Computed values

Ni2PtSe6 (space group R-3, No. 148) was studied in r²SCAN+D3(BJ), where its formation energy from the elements equals -0.4 eV atom⁻¹.
Cu2TaNbO6 (space group C2/m, No. 12) was studied in r²SCAN, where its mean atomic volume equals 14 A^3/atom.
BeIn2SnAs2P2 (space group C2, No. 5) was studied in r²SCAN, where its minimum optical phonon frequency ω_min at the Γ point (imaginary modes negative) equals 74.42 1/cm.
Within GGA-PBEsol, IrRuCu2Al4 (space group Cmm2) is found to have a room-temperature resistivity of 20 uOhm cm.
CaInSCl (space group R3m, No. 160) was studied in optPBE-vdW, where its calculated direct gap Eg,dir equals 2.777 eV.
Sr6SiO8 (space group Fm-3m, No. 225) was studied in GGA-PBEsol, where its direction-averaged hole mass mh (harmonic mean) equals 1.243 m₀, its arithmetic mean of the Voigt and Reuss shear moduli equals 61.13 GPa, its Hill Young's modulus EH equals 152.4 GPa, its elastic modulus C11 equals 190.3 GPa and its elastic modulus C12 equals 55.09 GPa.
Within PBEsol+DMFT, BaNiZn (space group P63/mmc, No. 194) is found to have a max. long-lived d moment (PM state) of 0.026 Bohr magnetons, a maximum short-time (τ = 0) d-shell moment of 0.833 Bohr magnetons and a mass enhancement m*/m of 1.086.
Within HSE12s, Sr2CaInO (space group P4/mmm, No. 123) is found to have a mean atomic volume of 27 A^3/atom.
Within PET-OMAD-S (machine-learned potential), YPt2Al3 (space group P6/mmm) is found to have an arithmetic mean of the Voigt and Reuss shear moduli of 68.42 GPa, a Hill Young's modulus EH of 174.0 GPa, an elastic modulus C11 of 193.9 GPa, an elastic modulus C12 of 68.08 GPa, an elastic modulus C13 of 89.52 GPa and an elastic modulus C33 of 287.3 GPa.
Rb2AuBi (space group Cmcm, No. 63) was studied in LDA, where its bulk modulus equals 21 GPa.
Cd3Sc3As3SeS2 (space group Cm) was studied in mBEEF (remark: doubtful), where its direction-averaged hole mass mh (harmonic mean) equals 1.847 m₀.
Within GGA-PBEsol, CaNi2P2 (space group I4/mmm, No. 139) is found to have a mean atomic volume of 14 A^3/atom.
Within r²SCAN, Na3H2F (space group P-3m1, No. 164) is found to have a density ρ of 1.901 g/cm^3, a mean distance to the closest neighbouring atom of 2.350 angstrom, a unit-cell parameter a of 3.333 angstrom, a cell parameter along the c axis of 8.168 angstrom and an avg. NN distance at the Na site (6 neighbors) of 2.358 angstrom.
CoIr3Sb4Te4 (space group R3, No. 146) (biaxial ε∥ = +1.2%, (0001) plane) was studied in PET-OMat-S (machine-learned potential), where its minimum optical phonon frequency ω_min at the Γ point (imaginary modes negative) equals 84.94 1/cm.
BaSrAu4Ag2Zn4 (space group C2/m, No. 12) was studied in vdW-DF-cx, where its density of electronic states g(E) within roughly 0.4 eV on either side of the Fermi level equals 0.372 states/eV per atom.
Within rVV10, SnSeTe (space group P-3m1) (+3% biaxial strain in the (0001) plane) is found to have a strain along the (0001) plane normal of -4.350 %.
Ba5RaAs3I3 (space group Cm, No. 8) was studied in N12-SX (remark: doubtful: it includes the strain energy of another functional's geometry), where its E_mix (ref. Ra2AsI and Ba2AsI, both R-3m) equals 1.679 meV atom⁻¹.
Within r²SCAN+D3(BJ), SbGaSO6 (space group P312, No. 149) is found to have a formation energy from the elements of -1.3 eV atom⁻¹.
GaAl4N5 (space group I4/m, No. 87) (+1.5% [001] uniaxial strain, lateral dimensions fixed) was studied in r²SCAN, where its calculated direct gap Eg,dir equals 4.385 eV.
Measurements on unstrained Sb2Se3 (orthorhombic, Pnma) find a smallest direct gap of 1.17 eV (298 K). Within HSE06+D3, orthorhombic Sb2Se3 (biaxial ε∥ = -1%, (010) plane) is found to have a calculated direct gap Eg,dir of 1.408 eV and a half-trace of the in-plane stress tensor (compression negative) of -0.392 GPa.
Cs2PbS2O8 (space group R-3m, No. 166) was studied in LDA, where its formation energy from the elements equals -2.1 eV atom⁻¹.
LiCaRuGa3 (space group R3m, No. 160) (+1.5% equibiaxial strain in (0001), other strain components zero) was studied in r²SCAN+SOC, where its density of electronic states g(E) within roughly 0.2 eV on either side of the Fermi level equals 0.596 states/eV per atom, its strain energy per atom equals 4.290 meV atom⁻¹ and its half-trace of the in-plane stress tensor (compression negative) equals 2.513 GPa.
CuSiO3 (space group Pmma, No. 51) (under uniaxial strain of -1.5% in the [010] direction) was studied in LDA+U (remark: not the ground state), where its net magnetization equals 0.2 μB/atom.
Within WC, Zn2SiO4 (space group Cmmm) is found to have an average electron effective mass of 0.25 m₀.
Within PET-OMAD-S (machine-learned potential), rocksaline MgMoN2 is found to have a bulk modulus of 251 GPa.
Within PET-OMat-S (machine-learned potential), HgAl2 (space group Fm-3m, No. 225) (cell parameters taken from AuAl2) (remark: without LO-TO splitting) is found to have a highest Γ-point phonon frequency of 272 1/cm.
Within BLYP, HfPtCu2 (space group P4/mmm, No. 123) is found to have a mean atomic volume of 16 A^3/atom.
Within Tersoff (force field), SiGe (space group P3m1, No. 156) (at a pressure of 4.5 GPa) is found to have a mean atomic volume of 20 A^3/atom.
Within GGA-PBEsol, Mn2RuC6As6 (space group P-31m, No. 162) is found to have a mean atomic volume of 20 A^3/atom.
K2ClBr (space group R-3m, No. 166) was studied in DSH, where its calculated bandgap energy equals 7.9 eV.
InGa2BAs4 (space group R3m, No. 160) (biaxial ε∥ = -0.8%, (0001) plane) was studied in r²SCAN, where its minimum optical phonon frequency ω_min at the Γ point (imaginary modes negative) equals 42.57 1/cm.
Within HSE, Sc2InN3 (space group Immm, No. 71) (at a pressure of 15 GPa) is found to have a mean atomic volume of 11 A^3/atom.